elemental selenium (Se) (#221) was studied in r²SCAN+D3(BJ) (remark: doubtful: it includes the strain energy of another functional's geometry), where its ΔE relative to P3121 equals 191.8 meV per atom.